Task: estimate the MS1 result for SrCaNb2N2O4 [I4mm] (remark: doubtful: the cell and its end members may not have kept one structure).
Answer: SrNbNO₂–CaNbNO₂ mixing energy (P4mm endmembers as reference) 1.864 meV per atom